First-principles data

Crystal  Symmetry  Case  Theory  Result
Al2InScN4  P3m1, #156  -2% isotropic strain within the (10-10) plane  PBEsol  strain energy 8.885 meV atom⁻¹; average of the two in-plane principal stresses (tension taken as positive) -5.645 GPa
PtZrSe4  P2/m, #10  uniaxial strain ε = +3% along [100]  LDA  strain energy 2.039 meV atom⁻¹; longitudinal stress in uniaxial tension (+) or compression (−) 0.966 GPa
Ni2Co4MoTa  Amm2, #38  +1.6% isotropic strain within the (010) plane  EAM (force field)  strain energy 3.477 meV atom⁻¹; average of the two in-plane principal stresses (tension taken as positive) 2.420 GPa
VF2Cl  P4/mmm, #123  +1.5% isotropic strain within the (110) plane  PET-OMat-S (machine-learned potential)  strain energy 2.928 meV atom⁻¹; average of the two in-plane principal stresses (tension taken as positive) 1.687 GPa